{"formula": "alpha-Al2O3", "case": "Ge substitutional on Al adjacent to the Al vacancy, charge 0, spin 1, about C1 symmetry, nucleus: Al with 6 O at 1.84 to 1.99 Å, 1.87 Å from the atom with the most spin, mean of 2 alike", "xc": "DD-PBE0 on HSE06 geometries", "remark": "the ground state is unsure", "²⁷Al quadrupolar coupling constant [MHz]": -2.05, "net unpaired spin inside the atomic Voronoi polyhedron [electrons]": -0.004}
{"formula": "AlN", "case": "Al vacancy, charge 0, spin 3/2, about C3v symmetry, nucleus: Al with 4 N at 1.89 to 1.91 Å, 5.94 Å from the atom with the most spin", "xc": "PBEsol on HSE06 geometries", "²⁷Al quadrupolar coupling constant [MHz]": 2.66, "net unpaired spin inside the atomic Voronoi polyhedron [electrons]": 0.000}